DFT results

molybdenum substituted for nickel at the (110) twin boundary in MnP-structured NiSi (with 1.47 solute atoms per square nanometre) was studied in PBEsol (remark: not checked against measurements), where its minimum E_seg with respect to an equivalent bulk NiSi site (negative if bound) equals -0.41 eV.